Computed values

Sb$_{2}$Ge$_{2}$O$_{7}$ [C2/m] by SG4 -> volume 13.3 Å³/atom
FeCo$_{4}$ [I4/m] by DFT-PBEsol -> volume 10.7 Å³/atom
Mo$_{2}$VSe$_{5}$Te [Cm] by r2SCAN+D3(BJ) -> volume 21.3 Å³/atom
Ti2TaCo3 [P4/mmm] by DFT-PBEsol -> volume 12.9 Å³/atom
ordered InBiSSe$_{0.5}$Te$_{1.5}$ [Imm2] by MACE-MPA-0 (machine-learned potential) -> volume 29.5 Å³/atom
Sr3Cd4La [P4/mmm] by DFT-PBEsol -> volume 30.7 Å³/atom
ZrW$_{2}$MoS$_{8}$ [Pmm2] by r2SCAN+D3(BJ) -> volume 18.9 Å³/atom
TeSe$_{3}$O$_{8}$ [Pm] by rev-vdW-DF2 -> volume 14.4 Å³/atom
Mn$_{4}$AlSnC$_{2}$ [P-6m2] by SevenNet-0 (machine-learned potential) (remark: not the ground state) -> volume 11.9 Å³/atom
BaIrPtO$_{6}$ [P312] by DFT-r2SCAN -> volume 15.4 Å³/atom
ordered Sr$_{0.5}$Ca$_{0.5}$NbO$_{3}$ [I-42m] by DFT-r2SCAN -> volume 12.7 Å³/atom
Rb$_{4}$In$_{4}$PoTe$_{3}$ [Cm] by DFT-PBEsol -> volume 39.0 Å³/atom